Computed values

According to PBE+D3(BJ), MoSSe in P-6m2 (-0.8% biaxial strain in the (0001) plane) (remark: doubtful) has a low-frequency dielectric constant of 14.1.